We ran GFN1-xTB (tight binding) on Bi2Se3 [Pnma] (-2.4% biaxial strain in the (010) plane, other dimensions held) and found that its strain energy is 15.47 meV atom⁻¹ and its mean in-plane stress (negative in compression) is -4.435 GPa.
When Co5NiTi4 [P4/mmm] (-1% biaxial strain in the (110) plane) is calculated with PET-OMat-S (machine-learned potential), the strain energy is 2.311 meV atom⁻¹ and the mean in-plane stress (negative in compression) is -2.990 GPa.
When BaO9Ru3Sr2 [P4/mmm] (+1.6% biaxial strain in the (100) plane, other dimensions held) is calculated with MACE-MPA-0 (machine-learned potential), the strain energy is 7.058 meV atom⁻¹ and the mean in-plane stress (negative in compression) is 5.243 GPa.
When Ba3O9Ru2Zr [P6_3/mmc] (-1.2% biaxial strain in the (0001) plane) is calculated with PET-OMAD-S (machine-learned potential), the strain energy is 3.095 meV atom⁻¹ and the mean in-plane stress (negative in compression) is -3.075 GPa.